First-principles data

Ta3Ti2W (Cmmm)
functional: PBEsol
minimum optical phonon frequency ω_min at the Γ point (imaginary modes negative): 80.41 cm⁻¹

GaAl6As5Bi2 (R3m)
functional: PET-MAD-S 1.6 (machine-learned potential)
minimum optical phonon frequency ω_min at the Γ point (imaginary modes negative): 28.49 cm⁻¹
Tr(κ_L)/3 at room temperature: 16.32 W/(m K)
lattice contribution to the thermal conductivity normal to the c axis at room temperature: 21.17 W/(m K)
c-axis phonon thermal conductivity κ_ph at room temperature: 6.637 W/(m K)
mean phonon thermal conductivity κ_ph at room temperature, excluding phonon-isotope scattering: 16.37 W/(m K)

Mn3ZnS2Te2 (Pm), shear strain of +3.6% between the [001] and [010] directions
functional: revPBE0
computed bandgap energy: 2.89 eV

Hg2SiS4 (I-4)
functional: r2SCAN
cell length a: 5.463 Å
unit cell dimension c: 10.94 Å
crystal density: 5.673 g/cc
mean nearest-neighbour distance: 2.264 Å
mean shortest distance from S to any other atom: 2.139 Å